Simulation summary

RPBE on rescaled rev-vdW-DF2 geometries predicts that substitutional F on one Si site 4.4 Å below the Si-terminated C54-TiSi2(111) surface (cell edges a₀ < b₀ < c₀) (remark: the same calculation in rev-vdW-DF2 missed its lab check on pure metals; the clean surface is partly reconstructed) has a substitutional formation energy E_f (μ_F from gaseous HF minus 1/2 H2, μ_Si from bulk solid Si) of 2.26 eV.
r²SCAN+rVV10 gives the reaction [C6H15O3Si]* + Ru(tmm)(CO)3 → [C6H15O3Si]Ru(tmm)(CO)2* + CO (Ru(tmm)(CO)3 = tricarbonyl(trimethylenemethane)ruthenium) at a full inhibitor layer of trimethoxy(propyl)silane (bound by Si(nPr)(OMe)3 → SiC6H15O3* + ½ H2; 1.9 per nm²) on bare ruthenium(0001) (lateral cell area: 1.57 nm²) (remark: an unconfirmed saddle) a transition-state Ru–O distance (reacting atoms) of 3.27 Å and a transition-state Ru–C distance (reacting atoms) of 3.30 Å.